Calculated properties

PBE run on elpasolite BiNaCs2F6 (space group Fm-3m) (remark: without LO-TO splitting) finished: highest optical phonon frequency at Γ = 426 cm-1
PBE run on Ge3Si3N8 (space group R-3m) finished: ΔEf = -0.46 eV atom⁻¹
MACE-MPA-0 (machine-learned potential) run on Tl4Ag (space group Im-3m), pressure: 2 GPa finished: polycrystalline longitudinal sound velocity = 2.051 km s⁻¹, transverse acoustic velocity vT in polycrystalline form = 0.818 km s⁻¹, ΘD (elastic) = 88.17 K
PET-OMAD-S+D3(BJ) (machine-learned potential) run on ordered Sb2Se1.5Te1.5 (space group Pm), uniaxial [100] strain of -3% finished: energy relative to the unstrained structure = 3.076 meV per atom, tension-positive uniaxial stress = -1.201 GPa
revPBE run on VCo2NiSi2 (space group Pmc21), +2.4% biaxial strain in the (001) plane finished: net magnetic moment μ = 0.34 μ_B/atom
MACE-MPA-0 (machine-learned potential) run on Te2PbO6 (space group P21/c) (remark: doubtful: it relaxed to a cell whose proportions differ from the given one's by over 8%) finished: lowest zone-center optical phonon frequency (negative if imaginary) = 38.46 cm-1
HSE06@PBE run on 8H-SiC (space group P63mc), +3% biaxial strain in the (10-10) plane, other dimensions held finished: calculated minimum direct band gap = 3.820 eV [expt.: unstrained SiC (cubic, F-43m): smallest direct gap 6.0 eV (300 K)]
PBEsol run on CsLiAu2Cl6 (space group I-4m2) finished: volume per atom = 27.7 Å3/atom
LDA run on ordered Mg0.5Zn0.5O (space group P3m1), biaxial ε∥ = +2%, (0001) plane finished: lattice constant a = 3.292 Å, length of lattice vector c = 14.84 Å, mass density = 4.354 g/cm3, average distance from each atom to its closest neighbor = 1.964 Å, shortest Zn nearest-neighbour distance = 1.965 Å, d_max from Zn to its first coordination shell = 1.989 Å
PBE+D3(BJ) run on ordered W0.5Mo0.5Te2 (space group Pm), biaxial ε∥ = +3%, (001) plane finished: electronic density of states near the Fermi level (within about 0.4 eV) = 0.369 states/eV per atom, energy relative to the unstrained structure = 21.73 meV per atom, mean in-plane stress σ∥ (positive = tensile) = 4.708 GPa
HSE06@PBE run on ZrBaO2F2 (space group R3m) finished: calculated minimum direct band gap = 6.156 eV
PBE run on MgBaSeTe (space group R3m) finished: mass density = 4.854 g/cm3, average distance from each atom to its closest neighbor = 3.045 Å, lattice constant a = 4.466 Å, length of lattice vector c = 21.88 Å, average nearest-neighbor distance at the 6-coordinate Se site = 3.105 Å